Computed values

According to WC, ReCo2Si (Fm-3m, No. 225) (at the lattice parameters of MnCo2Si) has a net moment of 0.31 μB/atom. At the DFT-LDA level, TaFePt2 (I4/mmm, No. 139) (magnetic moments in a 120° spiral) shows a net moment of 0.00 μB/atom. At the DFT (PBEsol) level, EuPtAl2 (Cmcm) shows a net moment of 1.75 μB/atom. According to TASK, Sr2UNiO6 (Fm-3m) has a net moment of 0.20 μB/atom. At the MS-PBEl level, Nb3Fe2Cu (P4/mmm, No. 123) shows a net moment of 0.39 μB/atom. According to rMS-RPBEl, HfFePd6 (P4/mmm, No. 123) ((001) in-plane biaxial strain of -2.4%, no out-of-plane cell relaxation) has a net moment of 0.55 μB/atom. At the PBEsol+SOC level, CrRh2Pb (I4/mmm) (+2% biaxial strain in the (001) plane, other dimensions held) shows a net moment of 0.00 μB/atom. At the HSE12s level, MnBPb (P21/m, No. 11) (AFM ↑↓↑↓) shows a net moment of 0.00 μB/atom. According to SCAN, NiZrO3 (R-3) has a net moment of 0.40 μB/atom. At the r2SCAN meta-GGA level, Co5Ir (P4/mmm, No. 123) (under biaxial strain of -0.5% in the (001) plane) shows a net moment of 1.67 μB/atom. According to r²SCAN+rVV10, V2OH2F2 (C2/c) (+2.4% shear strain between [010] and [001]) has a net moment of 0.57 μB/atom. According to MVS, EuHCl (europium hydride chloride) (P4/nmm, No. 129) has a net moment of 2.33 μB/atom.